DFT results

formula	case	theory	remark	on-site force constant (stiffest axis, with all other atoms held) [eV/Å²]	on-site force constant (middle axis, with all other atoms held) [eV/Å²]	on-site force constant (softest axis, with all other atoms held) [eV/Å²]	harmonic zero-point energy with H less that with D [meV]
rutile SnO2	V_Sn–H_i center, charge -3, C1 but nearly Cs symmetry, atom: the defect's H, with 1 O as neighbours	r2SCAN	further local modes may be missing	42.7	4.08	0.38	84